Computed values

1. layered hexagonal scandium nitride: PBE Voigt–Reuss–Hill shear modulus 70.33 GPa, Young's modulus E in the Hill approximation 184.2 GPa, ν_VRH 0.309, polycrystalline longitudinal sound velocity 8.387 km s⁻¹, polycrystalline transverse sound velocity 4.405 km s⁻¹